DFT results

thermal (plasma-free) ALD of Rh on Rh(111), RhF6 + SiH4 chemistry, doses: 10 Pa for 2 s then 100 Pa for 10 s, with 5 s purges by a mean-field microkinetic model on r2SCAN+rVV10//rev-vdW-DF2 (worse than guessing on published processes) (remark: this model missed its lab check; some by-products' volatility is assumed; saturation is unsure, as dense layers rebuild the surface; the slab's lower magnetic state isn't used; self-limited growth) → net Rh loading per cycle at T = 300 °C 9.1 atoms/nm², net Rh loading per cycle at T = 400 °C 9.3 atoms/nm²